formula & system & method & remark & per-cell infrared absorption intensity for light polarized normal to the surface [km/mol] \\
\hline
amorphous SiO$_2$ surface with 4.1 OH groups per nm² & band of the antisymmetric Si-O stretch of O bonded to C and Si (mixed with the O-C stretch of CH3 bonded to O; one mode per cell) at the reacting site after the step O-H* + Si(nPr)(OMe)3 → O-Si(OMe)3* + C3H8, 1.5 nm² cell & PBEsol & not checked against measurements; one small patch, and a learned potential made the glass; the product may have lower forms & 66 \\
β-Si$_3$N$_4$(0001) surface terminated with 6.0 NH$_2$ and 6.0 NH per nm² & band of the antisymmetric Mo-Cl stretch of Cl bonded to Mo (one mode per cell) at the reacting site after the step N-MoCl4* + NH3 → N-MoCl3(NH2)* + HCl (earlier: MoCl5 binds at N-H and loses Cl as HCl; one surface proton had also moved), 1.5 nm² cell & r2SCAN+rVV10 & not checked against measurements; the product may have lower forms; less sure, as it couples to atoms that were held & 0.3 \\
bare Si(001)-2×1 & band of the symmetric C-H stretch of CH3 bonded to Si (one mode per cell) at the reacting site after the step SiH3CH3(g) → SiH2CH3* + H* (at the two atoms of one dimer (bare Si and bare Si)), 2.4 nm² cell & PBEsol & not checked against measurements; the product may have lower forms & 0.1 \\
bare (0001)-oriented Ru & band of the skeletal bend at B bonded to two F and Ru (mixed with the Ru-F stretch of F bonded to B and Ru; the higher in wavenumber of 2 such; one mode per cell) at the reacting site before the step F* + BF2* → BF3 (earlier: BF3 dissociates at its bond to F), 1.0 nm² cell & PBEsol & not checked against measurements & 10 \\
amorphous InGaZnO$_4$ surface with 6.9 OH groups per nm² & band of the torsion of OH bonded to Ga (mixed with the skeletal bend at Si bonded to four O; Ga-O stretch of O bonded to Ga and Si; 2 modes per cell) at the reacting site after the step O-H* + Si(OEt)4 → O-Si(OEt)3* + EtOH, 1.2 nm² cell & PBEsol & not checked against measurements; one small patch, and a learned potential made the glass; the product may have lower forms & 5.1 \\
bare (110)-oriented Mo & band of the antisymmetric N-H stretch of NH2 bonded to two Mo (one mode per cell) at the reacting site before the step NH2* → NH* + H* (earlier: NH2 is adsorbed alone), 1.1 nm² cell & rev-vdW-DF2 & not checked against measurements & 0.0 \\
bare monoclinic HfO2(-111) & band of the symmetric C-H stretch of CH3 bonded to Si (the higher in wavenumber of 2 such; one mode per cell) at the reacting site after the step SiMe2(NMe2)2 → SiMe2(NMe2)* + NMe2*, 1.3 nm² cell & rev-vdW-DF2 & not checked against measurements; the product may have lower forms & 0.3 \\
(0001)-oriented α-Al$_2$O$_3$ with a bare surface & band of the rock of CH3 bonded to N (the 4th highest in wavenumber of 4 such; 5 modes per cell) at the reacting site after the step SiMe2(NMe2)2 → SiMe2(NMe2)* + NMe2*, 1.4 nm² cell & r2SCAN+rVV10 & not checked against measurements; other bonds also changed, which the equation doesn't show; the product may have lower forms & 2.6 \\